monoclinic MgCoGa2(010) surface [P21/c, No. 14], slab thickness = 10.7 Å / GGA-PBEsol / surface energy 1.64 J/m2